Simulation summary

orthorhombic Ag2Br4LiRb (space group I222) was studied in r²SCAN+rVV10, where its n-type DOS effective mass equals 0.44 m_0, its effective DOS Nc (T = 300 K) equals 7.4e+18 per cm³, its energy separation between the two lowest conduction bands equals 2.35 eV, its hole effective mass mh* equals 0.73 m_0, its m*_DOS,h equals 0.74 m_0 and its VB effective density of states at room temperature equals 1.6e+19 per cm³.

Within r2SCAN meta-GGA, TiTa3Ru4 (space group Pmmm) is found to have a magnetic moment of 0.15 μB/atom.

Within r2SCAN meta-GGA, orthorhombic B10Ca2Ni (space group Pbam) is found to have a Ca 3d contribution to N(EF) in states per eV per Ca atom of 0.049, a Ni 3d contribution to N(EF) in states per eV per Ni atom of 0.14 and a B 2p contribution to N(EF) in states per eV per B atom of 0.056.

Within r2SCAN meta-GGA, tetragonal CrMn2Pt (space group P4/mmm) (remark: metallic, and in good metals electrons carry most of the heat) is found to have a Pugh's ductility index (B/G) of 1.60, a longitudinal sound velocity of 4.81 km/s, a shear-wave speed cs of 2.81 km/s, a mean sound velocity vm of 3.12 km/s, a Debye temperature θD of 381 K and an amorphous limit of the lattice thermal conductivity of 0.98 W/m-K.